First-principles data

| Formula | Space group | Case | Functional | Electronic density of states near the Fermi level (within about 0.4 eV) [states/eV per atom] |
|---|---|---|---|---|
| HfMoCN | P31m | Cr-for-Mo substitution (6-fold site), x_Cr = 11.1% | r2SCAN+rVV10 | 0.415 |